Calculated properties

Be substituting for Mo in amorphous Mo2C, mean over sites by PBEsol on r2SCAN geometries (remark: not checked against measurements; a learned potential made the glass; sites were chosen for an easy hop of the host's atom) → defect-pair binding energy with a neighbouring V_Mo (positive: attractive, negative: repulsive) 0.01 eV, E_m into a neighbouring V_Mo 0.67 eV, relative activation energy for vacancy hopping vs Mo (barrier difference less binding) -0.12 eV